Computed values

gas-phase ion-pair formation e⁻ + SiMe3(nPr) → SiMe3⁺ + nPr⁻ + e⁻
functional: CCSD(T)//ωB97X-D3(BJ)
remark: not checked against measurements
thermochemical threshold energy at 0 K: 10.10 eV

formation of the H₂O⁺/GeH₂⁻ ion pair in electron collisions with free GeH₂(OH₂) molecules
functional: r2SCAN-D4//ωB97X-D3(BJ)
remark: not checked against measurements
thermochemical threshold energy at 0 K: 11.64 eV

gas-phase ionizing electron–NbH₃ collision yielding H + NbH₂⁺ + 2e with the ion in a rearranged structure
functional: ωB97M-V//ωB97X-D3(BJ)
remark: not checked against measurements; a structure keeps a stray imaginary mode
thermochemical threshold energy at 0 K: 9.80 eV

gas-phase dissociative ionization e⁻ + LaCl3(OMe2) → LaCl2(OMe2)⁺ + Cl + 2 e⁻
functional: r2SCAN-D4//ωB97X-D3(BJ)
remark: not checked against measurements
thermochemical threshold energy at 0 K: 10.57 eV

gas-phase dissociative electron attachment e⁻ + TiCp(NMe2)3 → TiCp(NMe2)2 + NMe2⁻
functional: B2GP-PLYP-D3(BJ)//ωB97X-D3(BJ)
remark: not checked against measurements
thermochemical threshold energy at 0 K: 2.62 eV

polar dissociation of an isolated B(OH)₂ molecule to B(OH)⁺ and OH⁻ by electron impact
functional: CCSD(T)//ωB97X-D3(BJ)
remark: not checked against measurements
thermochemical threshold energy at 0 K: 12.07 eV

gas-phase dissociative ionization e⁻ + c-C4H7F → C4H6F (SMILES F[C]1CCC1) + H⁺ + 2 e⁻, parent molecule: fluorocyclobutane
functional: PBE0-D3(BJ)//ωB97X-D3(BJ)
thermochemical threshold energy at 0 K: 17.66 eV

ionizing collision of an electron with a free SiCl₂ molecule producing SiCl + Cl⁺ + 2e
functional: PBE0-D3(BJ)//ωB97X-D3(BJ)
remark: not checked against measurements
thermochemical threshold energy at 0 K: 17.38 eV

Br atom elimination from CBr₂ upon gas-phase electron capture to leave the CBr⁻ anion
functional: PBE0-D3(BJ)//ωB97X-D3(BJ)
remark: not checked against measurements
thermochemical threshold energy at 0 K: 1.20 eV

gas-phase electron-impact dissociative ionization SeO₂(OH)₂ + e⁻ → OH⁺ + SeO₂(OH) + 2e⁻
functional: r2SCAN-D4//ωB97X-D3(BJ)
remark: not checked against measurements
thermochemical threshold energy at 0 K: 15.56 eV

SeCl⁻ formation through loss of neutral NCO in DEA to gaseous SeCl(NCO)
functional: B2GP-PLYP-D3(BJ)//ωB97X-D3(BJ)
remark: not checked against measurements
thermochemical threshold energy at 0 K: 0.17 eV

dissociative electron attachment to gas-phase AlF₃(py) yielding AlF₃⁻ and pyridine, py: pyridine
functional: B2GP-PLYP-D3(BJ)//ωB97X-D3(BJ)
remark: not checked against measurements
thermochemical threshold energy at 0 K: 0.95 eV

gas-phase dissociative ionization e⁻ + SiH3(NEt2) → SiH2(NEt2)⁺ + H + 2 e⁻
functional: CCSD(T)//ωB97X-D3(BJ)
remark: not checked against measurements
thermochemical threshold energy at 0 K: 9.86 eV

the gas-phase dissociative ionization e⁻ + Rh(PMe3) → Rh⁺ + PMe3 + 2 e⁻
functional: PBE0-D3(BJ)//ωB97X-D3(BJ)
remark: not checked against measurements; an atom's spin-orbit lowering may be too small
thermochemical threshold energy at 0 K: 9.68 eV

gas-phase dissociative electron attachment e⁻ + 1-C4H8 → CH3CH2CHCH⁻ + H, parent molecule: 1-butene
functional: CCSD(T)//ωB97X-D3(BJ)
remark: not checked against measurements
thermochemical threshold energy at 0 K: 3.95 eV

gas-phase dissociative ionization e⁻ + Co(NH2)(chd) → Co(chd)⁺ + NH2 + 2 e⁻, chd: 1,3-cyclohexadiene
functional: ωB97M-V//ωB97X-D3(BJ)
remark: not checked against measurements; a ground state's spin is unsure
thermochemical threshold energy at 0 K: 9.14 eV

gas-phase fragmentation of ZrCl₃(OSiH₃) into separated SiH₃O⁺ (isomerized) and ZrCl₃⁻ ions by inelastic electron scattering
functional: CCSD(T)//ωB97X-D3(BJ)
remark: not checked against measurements; a ground state's spin is unsure
thermochemical threshold energy at 0 K: 10.52 eV

the gas-phase dissociative ionization e⁻ + iPr-fmd → (CH3)2CHNCNCH(CH3)2 + H⁺ + 2 e⁻, parent molecule: the neutral radical of the N,N'-diisopropylformamidinato ligand
functional: r2SCAN-D4//ωB97X-D3(BJ)
remark: not checked against measurements
thermochemical threshold energy at 0 K: 15.10 eV

gas-phase dissociative ionization e⁻ + TiCl2(OEt) → TiCl(OEt)⁺ + Cl + 2 e⁻
functional: PBE0-D3(BJ)//ωB97X-D3(BJ)
remark: not checked against measurements
thermochemical threshold energy at 0 K: 11.74 eV

ionizing collision of an electron with a free CrO₂F₂ molecule producing CrOF₂ + O⁺ + 2e
functional: CCSD(T)//ωB97X-D3(BJ)
remark: not checked against measurements; some of this molecule's thresholds have a large triples correction
thermochemical threshold energy at 0 K: 17.98 eV

ionizing collision of an electron with a free AlHI₂ molecule producing AlI₂ + H⁺ + 2e
functional: r2SCAN-D4//ωB97X-D3(BJ)
remark: not checked against measurements
thermochemical threshold energy at 0 K: 16.81 eV

the gas-phase dissociative electron attachment e⁻ + SnMe2(vinyl) → SnMe(vinyl) + CH3⁻
functional: r2SCAN-D4//ωB97X-D3(BJ)
remark: not checked against measurements
thermochemical threshold energy at 0 K: 1.68 eV

ionizing collision of an electron with a free SF₆ molecule producing SF₅ + F⁺ + 2e
functional: B2GP-PLYP-D3(BJ)//ωB97X-D3(BJ)
remark: not checked against measurements
thermochemical threshold energy at 0 K: 21.61 eV

ionizing collision of an electron with a free SiHFI molecule producing SiHF + I⁺ + 2e
functional: PBE0-D3(BJ)//ωB97X-D3(BJ)
remark: not checked against measurements
thermochemical threshold energy at 0 K: 12.51 eV

gas-phase dissociative electron attachment e⁻ + SiH(OEt) → SiH + OEt⁻
functional: CCSD(T)//ωB97X-D3(BJ)
remark: not checked against measurements
thermochemical threshold energy at 0 K: 3.03 eV

the gas-phase ion-pair formation e⁻ + AlMe2(AsH3) → AlMe(AsH3)⁺ + CH3⁻ + e⁻
functional: B2GP-PLYP-D3(BJ)//ωB97X-D3(BJ)
remark: not checked against measurements
thermochemical threshold energy at 0 K: 8.74 eV

the gas-phase ion-pair formation e⁻ + TaFCl2 → TaCl2⁺ + F⁻ + e⁻
functional: CCSD(T)//ωB97X-D3(BJ)
remark: not checked against measurements; a ground state's spin is unsure
thermochemical threshold energy at 0 K: 10.89 eV

gas-phase dissociative electron attachment e⁻ + Si(NH2)(OMe) → Si(OMe)⁻ + NH2
functional: ωB97M-V//ωB97X-D3(BJ)
remark: not checked against measurements
thermochemical threshold energy at 0 K: 4.16 eV

gas-phase dissociative electron attachment e⁻ + CH3CO → CH2=C=O + H⁻, parent molecule: acetyl radical
functional: B2GP-PLYP-D3(BJ)//ωB97X-D3(BJ)
remark: not checked against measurements
thermochemical threshold energy at 0 K: 1.24 eV

gas-phase ion-pair formation e⁻ + ZnEt2(NMe3) → ZnEt(NMe3)⁺ + C2H5⁻ + e⁻
functional: B2GP-PLYP-D3(BJ)//ωB97X-D3(BJ)
remark: not checked against measurements
thermochemical threshold energy at 0 K: 7.74 eV

dissociative ionization of gas-phase MgF(OH) by electron impact to give Mg(OH)⁺ + F + 2e⁻
functional: ωB97M-V//ωB97X-D3(BJ)
remark: not checked against measurements
thermochemical threshold energy at 0 K: 13.39 eV

the gas-phase dissociative ionization e⁻ + InF3(OMe2) → InF3⁺ + Me2O + 2 e⁻
functional: r2SCAN-D4//ωB97X-D3(BJ)
remark: not checked against measurements
thermochemical threshold energy at 0 K: 13.76 eV